- B1 In1 Ir2 Rh1 (P4/mmm, no. 123): r²SCAN bare intraband plasma frequency ħω_p 3.68 eV, lowest principal unscreened plasma frequency 3.57 eV, lowest-energy plasmon 18.70 eV, solar absorptance at zero transmittance 47 %, luminous transmittance of a 10 nm thick film 17 %, width of the hyperbolic region 0.00 eV
- Al5 Ba1 Cu2 (Immm, no. 71): r²SCAN number of 5p electrons per barium atom in filled states 5.9, centre of gravity of the occupied Ba 5p states with respect to the Fermi energy -13.38 eV, number of 3d electrons per copper atom in filled states 9.7, centre of gravity of the occupied Cu 3d states with respect to the Fermi energy -4.09 eV, number of 3p electrons per aluminum atom in filled states 2.4, centre of gravity of the occupied Al 3p states with respect to the Fermi energy -3.39 eV
- As1 Cr1 O6 Rh1 (P-31c, no. 163): r2SCAN+U Cr 3d contribution to N(EF) in states per eV per Cr atom 0.67, Rh 4d contribution to N(EF) in states per eV per Rh atom 0.99, As 4s contribution to N(EF) in states per eV per As atom 0.010, As 4p contribution to N(EF) in states per eV per As atom 0.020, O 2p contribution to N(EF) in states per eV per O atom 0.29
- Co1 In5 Tm1 (P4/mmm, no. 123): r²SCAN shear modulus 39.4 GPa, E-modulus 101 GPa, negative ratio of transverse to axial strain 0.29, theoretical density 8.80 g cm⁻³, bulk modulus −V(∂P/∂V) 78.8 GPa, universal anisotropy index A^U 0.08